formula & symmetry & case & method & remark & result \\
\hline
4H-ZnS & - & neutral Zn monovacancy (site 2 of 2), 32-atom supercell & DFT-PBEsol & - & mean outward NN displacement Δr around the defect -0.065 Å; displacement d$_{max}$ of the most displaced host atom 0.115 Å \\
ordered Ge$_{0.5}$Si$_{2.5}$N$_{4}$ & I$\bar{4}$, no. 82 & neutral N monovacancy (next to 3 Si), 28-atom supercell & DFT-PBEsol & - & mean outward NN displacement Δr around the defect -0.059 Å; displacement d$_{max}$ of the most displaced host atom 0.188 Å \\
Nb$_{3}$CN$_{2}$ & P$\bar{6}$m2, no. 187 & neutral N on the C site, 24-atom supercell & DFT-PBEsol & - & mean outward NN displacement Δr around the defect 0.003 Å; displacement d$_{max}$ of the most displaced host atom 0.012 Å \\
GaIn$_{2}$P$_{2}$As & P3m1, no. 156 & neutral P monovacancy (next to 1 Ga and 3 In), 24-atom supercell & DFT (LDA) & - & mean outward NN displacement Δr around the defect -0.224 Å; displacement d$_{max}$ of the most displaced host atom 0.246 Å \\
ordered PbZr$_{0.5}$Ti$_{0.5}$O$_{3}$ & P4mm, no. 99 & neutral Pb monovacancy, 30-atom supercell & DFT-PBE & - & mean outward NN displacement Δr around the defect 0.298 Å; displacement d$_{max}$ of the most displaced host atom 0.657 Å \\
Cd4Hg2S3Se3 & P3m1 & neutral Hg-on-Cd antisite (site 2 of 4), 36-atom cell & DFT-r2SCAN & - & mean outward NN displacement Δr around the defect 0.021 Å; displacement d$_{max}$ of the most displaced host atom 0.025 Å \\
Hf3ZrS5Se3 & Pm & neutral S vacancy (site 4 of 5), 36-atom cell & r2SCAN+D3(BJ) & - & mean outward NN displacement Δr around the defect 0.365 Å; displacement d$_{max}$ of the most displaced host atom 0.388 Å \\
Pt$_{2}$Al$_{3}$ & P$\bar{3}$m1, no. 164 & neutral Pt on the Al site (6-fold site), (0001)-oriented, in-plane biaxial strain of -0.8%, supercell size 45 atoms & DFT-PBEsol & - & mean outward NN displacement Δr around the defect 0.097 Å; displacement d$_{max}$ of the most displaced host atom 0.099 Å \\
ordered Mg$_{0.4}$Zn$_{0.6}$S & Cm, no. 8 & neutral Zn monovacancy (site 2 of 3), 30-atom supercell & DFT-r2SCAN & - & mean outward NN displacement Δr around the defect 0.062 Å; displacement d$_{max}$ of the most displaced host atom 0.141 Å \\
CrFeCoSi & F$\bar{4}$3m, no. 216 & neutral Cr monovacancy, 32-atom supercell & DFT-PBE & doubtful & mean outward NN displacement Δr around the defect -0.095 Å; displacement d$_{max}$ of the most displaced host atom 0.139 Å \\
ordered Hg$_{0.25}$Zn$_{0.75}$S & Pm, no. 6 & neutral S monovacancy (site 3 of 4), +2% biaxial epitaxial strain on (010), i.e. {11-20} of the hexagonal parent, 32-atom simulation cell & DFT-PBEsol & - & mean outward NN displacement Δr around the defect 0.061 Å; displacement d$_{max}$ of the most displaced host atom 0.656 Å \\
In$_{2}$BSbAs$_{2}$ & Cm, no. 8 & neutral Sb on the B site, 30-atom supercell & DFT-PBEsol & doubtful: the result may have an error that comes from the set-up or the analysis & mean outward NN displacement Δr around the defect 0.268 Å \\
NbMoTe$_{4}$ & P$\bar{6}$m2, no. 187 & neutral Te monovacancy (next to 3 Nb), 24-atom supercell & rVV10 & - & mean outward NN displacement Δr around the defect 0.289 Å; displacement d$_{max}$ of the most displaced host atom 0.592 Å \\
SnGe3 & P3m1 & neutral Sn vacancy, 36-atom cell & DFT-r2SCAN & - & mean outward NN displacement Δr around the defect -0.436 Å; displacement d$_{max}$ of the most displaced host atom 0.553 Å \\
NbWMo$_{2}$S$_{8}$ & Pmm2, no. 25 & neutral W on the Mo site (site 2 of 2), 24-atom supercell & PBE+D3(BJ) & - & mean outward NN displacement Δr around the defect 0.001 Å; displacement d$_{max}$ of the most displaced host atom 0.005 Å \\
Ga4Al3As7 & Cm & neutral Al vacancy (site 1 of 3), 42-atom cell & DFT-PBEsol & - & mean outward NN displacement Δr around the defect -0.251 Å; displacement d$_{max}$ of the most displaced host atom 0.330 Å \\
Hf$_{2}$CN & P$\bar{3}$m1, no. 164 & neutral N monovacancy, 36-atom supercell & DFT-r2SCAN & - & mean outward NN displacement Δr around the defect 0.056 Å; displacement d$_{max}$ of the most displaced host atom 0.113 Å \\
LiNbO$_{2}$ & P6$_{3}$/mmc, no. 194 & neutral O monovacancy, 32-atom supercell & DFT-r2SCAN & - & mean outward NN displacement Δr around the defect 0.035 Å; displacement d$_{max}$ of the most displaced host atom 0.075 Å \\
ordered In$_{0.5}$Ga$_{0.5}$P$_{0.5}$As$_{0.5}$ & R3m, no. 160 & neutral In on the As site, 28-atom supercell & DFT-PBE & - & mean outward NN displacement Δr around the defect 0.121 Å; displacement d$_{max}$ of the most displaced host atom 0.128 Å \\
Sc4InN5 & Immm & neutral N vacancy (site 2 of 3), 30-atom cell & DFT-PBE & - & mean outward NN displacement Δr around the defect 0.057 Å; displacement d$_{max}$ of the most displaced host atom 0.143 Å \\
Ti3Al & P63/mmc & neutral Ti vacancy, 24-atom cell & DFT-PBEsol & - & mean outward NN displacement Δr around the defect -0.020 Å; displacement d$_{max}$ of the most displaced host atom 0.114 Å \\
ordered W$_{0.75}$Mo$_{0.25}$Si$_{2}$ & Immm, no. 71 & neutral Si monovacancy (site 3 of 3), 36-atom supercell & DFT-PBE & - & mean outward NN displacement Δr around the defect -0.034 Å; displacement d$_{max}$ of the most displaced host atom 0.143 Å \\
CSi$_{7}$ & P1, no. 1 & neutral Si monovacancy (site 6 of 7), biaxial ε$_{∥}$ = -0.75%, (001) plane in the ordered lattice's basis, cell size 32 atoms & DFT-PBEsol & - & mean outward NN displacement Δr around the defect 0.108 Å; displacement d$_{max}$ of the most displaced host atom 0.577 Å \\
In$_{2}$GaPAs$_{2}$ & P3m1, no. 156 & neutral P monovacancy, 24-atom supercell & DFT-PBE & - & mean outward NN displacement Δr around the defect -0.091 Å; displacement d$_{max}$ of the most displaced host atom 0.217 Å \\